DFT results

Calculations on Mo(C6H6)2 adsorbed on a full inhibitor layer of (dimethylamino)trimethylsilane (bound by SiMe3(NMe2) → SiC5H14N* + ½ H2; 2.0 per nm²), less one molecule per cell, on clean Mo(110) surface (A = 1.54 nm² per cell) with r2SCAN+rVV10 yield a shortest C–Mo distance between the molecule and the surface (C in the molecule, Mo in the surface) of 2.21 Å, a nearest molecule-to-surface Mo-Mo distance of 2.58 Å, a precursor Mo height above the top non-hydrogen atom of the undisturbed layer of -2.7 Å and an adsorbate net charge from Bader analysis of -1.19 e.